Simulation summary

An O atom (bonded to 3 Ga and 1 Zn at 1.92 to 2.14 Å) in low-density non-crystalline InGaZnO₄ (mass density 5.53 g/cm³) (pristine structure from quench run 7) was studied in DFT (r2SCAN) (remark: such values missed their lab check; a learned potential made the glass), where its ¹⁷O QCC (C_Q) equals 4.28 MHz and its EFG asymmetry parameter η equals 0.62.